Simulation summary

Task: estimate the HISS result for Ga on Al's site near the interface of amorphous Al2O3 on amorphous In3GaZn2O8 (2.3 Å into the amorphous Al2O3 from interface 2, at a site bonded to 4 O, Fermi level at the VBM of amorphous In3GaZn2O8, against α-Ga and fcc Al) (remark: one site in one model; a hybrid's energy for a metal is a doubtful reference; not checked against measurements).
Answer: defect formation energy in charge state 0 3.19 eV

Q: What does RPBE//rev-vdW-DF2 give for SiH3SiHSiH3 adsorbed on Ru/Si-terminated CsCl-type RuSi(110) precovered with 2.1 tmm per nm² (0.97 nm² cell, tmm: trimethylenemethane) (remark: the same calculation in rev-vdW-DF2 missed its lab check on clean surfaces; the surface itself rearranges; a bond is so stretched that an adsorbate may be little more than its pieces; the layer rearranges into a higher form than its reference, and a lower one may exist)?
A: The energy of formation from SiH4(g) and H2(g) is -0.83 eV.

Task: estimate the rev-vdW-DF2 result for atomic H on tetragonal-phase WSi2(112), Si termination, precovered by 4.0 N(CH3)2 groups per nm² (1.24 nm² cell) (remark: this method missed its lab check on clean surfaces).
Answer: formation energy relative to H2(g) -0.47 eV and E_ads − E_ads(clean surface), positive if weaker 0.10 eV

Task: estimate the rev-vdW-DF2 result for CCHCC on Si-terminated HfSi(210) (b < c < a setting) (remark: this method missed its lab check).
Answer: energy of formation from CH4(g) and H2(g) 5.86 eV

Task: estimate the r²SCAN result for a vacant Ge site near the boundary between GeO2 and a Ge(001) substrate (3.5 Å into the Ge from interface 1, at a site bonded to 4 Ge, Fermi level at the VBM of Ge, against Ge) (remark: one site in one model; not converged with the cell's size; not checked against measurements).
Answer: defect formation energy in charge state +1 3.55 eV and defect formation energy in charge state -2 2.87 eV

Q: What does HISS give for one N atom replacing one O atom in amorphous Ga-Zn oxide (Ga:Zn atomic ratio 5:1) (at an O site originally bonded to Ga at 1.81 Å, Ga at 1.92 Å, Zn at 2.02 Å, Fermi level at the conduction band minimum, against ½N2 and ½O2) (remark: a learned potential made the glass; not checked against measurements, and a related check on crystals missed; one site in one model)?
A: The formation energy in charge state +1 is 6.68 eV and the formation energy in charge state -1 is 2.56 eV.

Task: estimate the HISS result for interstitial H near the SiO2/4H-SiC interfaces on both polar faces (3.1 Å into the amorphous SiO2 from interface 2, the C face, (000-1), of 4H-SiC against SiO2, bonded to 1 O at charge +1, bonded to 1 O at charge -1, Fermi level at the VBM of 4H-SiC, against H2 molecules) (remark: one site in one model; its rebonding leaves an atom further out short of a bond; the H stays a proton, with its electrons on the stack's own atoms; not checked against measurements).
Answer: defect formation energy in charge state 0 -1.43 eV and defect formation energy in charge state -1 0.93 eV

Task: estimate the r²SCAN+rVV10//rev-vdW-DF2 result for a CHCCHCHCHC surface species on NiSi(010) with Ni and Si in the outermost layer (axis lengths b < a < c) (remark: the same calculation in rev-vdW-DF2 missed its lab check; the surface itself rearranges).
Answer: energy of formation from CH4(g) and H2(g) 6.64 eV

Task: estimate the r²SCAN+rVV10//rev-vdW-DF2 result for Al(acac)I adsorbed on Al/Cu-terminated η2-CuAl(001) (axes b < c < a) (acac: acetylacetonate) (remark: the same calculation in rev-vdW-DF2 missed its lab check).
Answer: formation energy E_f with respect to solid aluminum and gaseous CH4, H2O, HI and H2 0.73 eV

Task: estimate the rev-vdW-DF2 result for atomic C adsorbed on Al-terminated γ-TiAl(110) precovered with 17.5 Al per nm² (1.37 nm² cell) (remark: this method missed its lab check on clean surfaces).
Answer: energy of formation from CH4(g) and H2(g) 2.15 eV and E_ads − E_ads(clean surface), positive if weaker 0.92 eV

Task: estimate the optB88-vdW//rev-vdW-DF2 result for SiH2I adsorbed on Si-terminated CoSi2(111) precovered with 3.4 (EtCp) per nm² (1.49 nm² cell) (remark: the same calculation in rev-vdW-DF2 missed its lab check on clean surfaces; the layer rearranges into a higher form than its reference, and a lower one may exist; the layer has a lower arrangement that the search missed).
Answer: energy of formation from SiH4(g), HI(g) and H2(g) -1.54 eV

Task: estimate the HSE06 result for a Ga vacancy near the SiO2 interface on both polar faces of GaN (3.9 Å into the GaN from interface 2, the N face, (000-1), of GaN against SiO2, at a site bonded to 4 N, Fermi level at the VBM of GaN, against α-Ga) (remark: one site in one model; not converged with the cell's size; an unsure charge correction; a hybrid's energy for a metal is a doubtful reference; not checked against measurements).
Answer: defect formation energy in charge state -3 12.91 eV

Q: What does RPBE//rev-vdW-DF2 give for Ru(cyclo[CH2CHCHCHCHCH]) on the mixed Al/Ru-terminated RuAl(110) surface (remark: the same calculation in rev-vdW-DF2 missed its lab check; an adsorbate's ring lies on the surface, and has nearly left its metal)?
A: The formation energy, ΔE_form, using solid Ru, CH4 gas and H2 gas as references is 7.81 eV.

Q: What does HISS give for a-InGaZnO (In:Ga:Zn = 4:1:1) with one O atom replaced by F (at an O site originally bonded to In at 2.08 Å, In at 2.12 Å, In at 2.13 Å, Fermi level at the conduction band minimum, against ½F2 and ½O2) (remark: a learned potential made the glass; not checked against measurements; one site in one model; includes a lasting rearrangement of the glass)?
A: The formation energy in charge state +1 is -1.12 eV.

Task: estimate the HISS result for substitutional nitrogen (N_O) near the interface in an amorphous HfO2-on-InGa3Zn2O8 stack, both layers amorphous (0.1 Å into the amorphous InGa3Zn2O8 from interface 1, at a site bonded to 2 Hf + 1 In, Fermi level at the VBM of amorphous InGa3Zn2O8, against N2 molecules and O2 molecules) (remark: one site in one model; not checked against measurements).
Answer: defect formation energy in charge state 0 5.03 eV

Q: What does r²SCAN+rVV10//rev-vdW-DF2 give for SiH2CH3 adsorbed at 1.8 C6H6 nm⁻² precoverage on the Si-terminated tetragonal MoSi2(112) surface (1.65 nm² cell) (remark: the same calculation in rev-vdW-DF2 missed its lab check on clean surfaces)?
A: The energy of formation from CH4(g), SiH4(g) and H2(g) is -0.45 eV.

Task: estimate the optB88-vdW//rev-vdW-DF2 result for NH2 on the (321) surface of molybdenum precovered with 2.7 CH2CHCH2 species per nm² (1.11 nm² cell) (remark: the same calculation in rev-vdW-DF2 missed its lab check on clean surfaces).
Answer: energy of formation from NH3(g) and H2(g) -1.36 eV and E_ads − E_ads(clean surface), positive if weaker 0.38 eV

Q: What does optB88-vdW//rev-vdW-DF2 give for CH2OH on Ru(0001) with 11.8 preadsorbed F atoms per nm² (1.02 nm² cell) (remark: the same calculation in rev-vdW-DF2 missed its lab check on clean surfaces; the layer rearranges into a higher form than its reference, and a lower one may exist)?
A: The energy of formation from CH4(g), H2O(g) and H2(g) is 1.11 eV and the E_ads − E_ads(clean surface), positive if weaker is 0.28 eV.

Task: estimate the r²SCAN+rVV10//rev-vdW-DF2 result for CH3N(CH2)CH3 adsorbed on the (100) facet of NiAl with Al as the terminating layer (remark: the same calculation in rev-vdW-DF2 missed its lab check).
Answer: energy of formation from CH4(g), NH3(g) and H2(g) 1.46 eV

Q: What does optB88-vdW//rev-vdW-DF2 give for Hf(CH3O)(CH3) on the Hf/N-terminated (100) surface of HfN (remark: the same calculation in rev-vdW-DF2 missed its lab check)?
A: The formation energy w.r.t. Hf(s) + CH4(g) + H2O(g) + H2(g) is -0.60 eV.

Q: What does HSE06 (relaxed in HSE06) give for vacant O site in amorphous SnO2 (mean over sites, Fermi level at the conduction band minimum, against ½O2) (remark: a learned potential made the glass; not checked against measurements; some of its traps are shallow in r2SCAN, and may ionise in a larger cell; at some sites another trap is over 1 eV lower)?
A: The formation energy in charge state 0 is 3.07 eV.

Task: estimate the r²SCAN result for an O vacancy holding one H in amorphous In-Sb oxide (In:Sb = 5:1) (mean over sites, Fermi level at the conduction band minimum, against ½O2 and ½H2) (remark: a learned potential made the glass; not checked against measurements).
Answer: formation energy in charge state +1 2.63 eV

Q: What does HISS give for a near-interfacial O_i defect in the a-Al2O3/single-layer MoS2 heterostructure (5.5 Å into the amorphous Al2O3 from interface 1, bonded to 2 Al + 1 O at charge +1, bonded to 3 Al at charge -2, Fermi level at the VBM of monolayer MoS2, against O2 molecules) (remark: one site in one model; its depth differs with its charge; not checked against measurements)?
A: The defect formation energy in charge state -1 is 1.79 eV.

Q: What does rev-vdW-DF2 give for CH3CCHC(CH3)O adsorbed on the (10-11) facet of Ni2Al3 with Al as the terminating layer (remark: this method missed its lab check)?
A: The energy of formation from CH4(g), H2O(g) and H2(g) is 3.07 eV.

Task: estimate the HSE06 result for oxygen vacancy near the interface of silicon (001) with HfSiO4 (4.0 Å into the amorphous HfSiO4 from interface 1, the upper (001) face of Si against HfSiO4, at a site bonded to 2 Hf + 1 Si, Fermi level at the VBM of Si, against O2 molecules) (remark: one site in one model; not checked against measurements).
Answer: defect formation energy in charge state +1 4.91 eV and defect formation energy in charge state 0 5.84 eV

Task: estimate the rev-vdW-DF2 result for CH2CHCH_ad on the IrAl(110) facet terminated by both Al and Ir and already bearing AlCl at a surface density of 5.9 nm⁻² (1.02 nm² cell) (remark: this method missed its lab check on clean surfaces; the layer rearranges into a higher form than its reference, and a lower one may exist).
Answer: energy of formation from CH4(g) and H2(g) 3.95 eV and E_ads − E_ads(clean surface), positive if weaker 1.15 eV

Task: estimate the optB88-vdW//rev-vdW-DF2 result for SiCl3 on δ-Ni2Si(100) in the b < a < c setting, Ni-terminated, precovered with SiCl (5.7 nm⁻²) (1.05 nm² cell) (remark: the same calculation in rev-vdW-DF2 missed its lab check on clean surfaces; the layer rearranges into a higher form than its reference, and a lower one may exist).
Answer: energy of formation from HCl(g), SiH4(g) and H2(g) -2.77 eV and E_ads − E_ads(clean surface), positive if weaker 1.27 eV

Q: What does r²SCAN+rVV10//rev-vdW-DF2 give for atomic H adsorbed on Rh(211) precovered with 1.7 (Cp) per nm² (1.78 nm² cell) (remark: the same calculation in rev-vdW-DF2 missed its lab check on clean surfaces; the search may have missed a lower arrangement of the layer; the slab's lower magnetic state isn't used)?
A: The formation energy relative to H2(g) is -0.71 eV.

Task: estimate the optB88-vdW//rev-vdW-DF2 result for atomic N adsorbed on Si-terminated NbSi2(10-12) precovered with 3.9 Cl per nm² (1.53 nm² cell) (remark: the same calculation in rev-vdW-DF2 missed its lab check on clean surfaces).
Answer: energy of formation from NH3(g) and H2(g) -0.62 eV

Task: estimate the HISS result for Al on Hf's site near the interface of amorphous HfO2 on amorphous Al2O3 (2.2 Å into the amorphous HfO2 from interface 2, at a site bonded to 6 O, Fermi level at the VBM of amorphous HfO2, against fcc Al and hcp Hf) (remark: one site in one model; not converged with the cell's size; a hybrid's energy for a metal is a doubtful reference; not checked against measurements).
Answer: defect formation energy in charge state +1 2.01 eV, defect formation energy in charge state 0 4.20 eV and defect formation energy in charge state -1 6.08 eV

Q: What does HISS give for a-In-Ga-Zn-O (In:Ga:Zn = 1:4:1) containing an Cl_i defect (mean over sites, Fermi level at the conduction band minimum, against ½Cl2) (remark: a learned potential made the glass; not checked against measurements)?
A: The formation energy in charge state -1 is -1.54 eV.

Q: What does HISS give for an interstitial O atom near the interface of an Al2O3 layer on Ge(001) (0.5 Å into the Ge from interface 2, the lower (001) face of Ge against Al2O3, bonded to 3 Ge at charge 0, bonded to 1 Al + 2 Ge at charge -2, Fermi level at the VBM of Ge, against O2 molecules) (remark: one site in one model; includes a wider rearrangement of the stack; the defect moves or rebonds away from this site; not converged with the cell's size; not checked against measurements)?
A: The defect formation energy in charge state -1 is -0.85 eV.